Formula & Symmetry & Case & Method & Defect formation energy (no ionic relaxation) [eV] & Change in total magnetic moment [μB] \\
\hline
La5Si2P2 & Cmce, no. 64 & V_La[0] defect, site 4a at 0 0 0, La-rich & r2SCAN+rVV10 & 2.35 & -0.6 \\
W3Si4 & I4/mmm, no. 139 & V_W[0] defect, site 4e at 0 0 0.29, W-rich & r²SCAN & 3.84 & 0.0 \\
GaPd3Sc4 & R-3m, no. 166 & V_Pd[0] defect, site 6c at 0 0 0.25, Pd-rich & r²SCAN & 2.23 & 0.0 \\
In2Zr & I41/amd, no. 141 & V_Zr[0] defect, Zr-rich & r²SCAN & 1.81 & 0.0 \\